First-principles data

We ran HSE06 on the P21/c monoclinic phase of Hf0.5Zr0.5O2 with Te dopants occupying 3.12% of cation sites (cell and ions relaxed to zero stress, single Zr16Hf15TeO64 SQS cell) and found that its mean static dielectric constant at fixed strain is 18.6, its smallest principal static relative permittivity, strain-clamped is 15.9, its intermediate principal static κ at fixed strain is 19.3 and its maximum principal static dielectric constant, strain-clamped is 20.7.
When the rutile modification of TiO2 (single-domain (001) film, 50% of the misfit to WO2 accommodated elastically, I-4 structure, referred to ideal rutile axes a ≤ b, 0 K, constant-strain conditions) is calculated with LDA (remark: the same calculation in r2SCAN+rVV10 missed its lab check; undoped rutile TiO2 comes out much too soft), the isotropic average of the static dielectric tensor is 143, the through-thickness static relative permittivity is 218, the static relative permittivity along the a axis is 106, the b-axis static dielectric constant is 106 and the static permittivity parallel to the c axis is 218.